First-principles data

Task: estimate the spin-polarised G0W0@HSE06 (with r2SCAN+U's spin-orbit coupling added) result for rock-salt nickel oxide (start: HSE06).
Answer: band gap by G0W0 from HSE06 with spin-orbit coupling 5.00 eV, splitting of the conduction edge between the spins by G0W0 from HSE06 with spin-orbit coupling 0.00 eV and margin from the conduction edge up to the lowest empty d level by G0W0 from HSE06 with spin-orbit coupling 0.55 eV